With DFT-PBEsol, we obtain for trigonal Pt₂TiLaGe₂ (P3̄m1) an energy of formation of -0.99 eV per atom.

Calculations on spinel In₂CdO₄ (Fd3̄m) (+2% biaxial strain parallel to (110)) with LMBJ yield a theoretical smallest direct gap of 3.097 eV.

Calculations on trigonal LuBaO₆I (P312) with hybrid DFT (HSE06) yield a theoretical smallest direct gap of 4.118 eV.

With DFT (r2SCAN), we obtain for InAlSb2 (Pmm2) a volume of 32.2 Å³ per atom.